Simulation summary

r²SCAN+rVV10 predicts that BaY2S4 (Pnma) has a square root of the per-axis mean-square displacement (MSD) of Ba at 298 K of 0.092 angstrom, a square root of the per-axis mean-square displacement (MSD) of Y at 298 K of 0.085 angstrom and a square root of the per-axis mean-square displacement (MSD) of S at 298 K of 0.091 angstrom.
r²SCAN+rVV10 predicts that strontium magnesium antimonide (Sr2Mg2Sb3) (C2/m) has a square root of the per-axis mean-square displacement (MSD) of Sr at 298 K of 0.110 angstrom, a square root of the per-axis mean-square displacement (MSD) of Mg at 298 K of 0.112 angstrom and a square root of the per-axis mean-square displacement (MSD) of Sb at 298 K of 0.102 angstrom.
r2SCAN gives barium platinum vanadium oxide (BaPtV2O8) (P-3) a square root of the per-axis mean-square displacement (MSD) of Ba at 298 K of 0.111 angstrom, a square root of the per-axis mean-square displacement (MSD) of Pt at 298 K of 0.069 angstrom, a square root of the per-axis mean-square displacement (MSD) of V at 298 K of 0.077 angstrom and a square root of the per-axis mean-square displacement (MSD) of O at 298 K of 0.107 angstrom.
r²SCAN+rVV10 gives 2H-NbSe2 a square root of the per-axis mean-square displacement (MSD) of Nb at 298 K of 0.077 angstrom and a square root of the per-axis mean-square displacement (MSD) of Se at 298 K of 0.084 angstrom.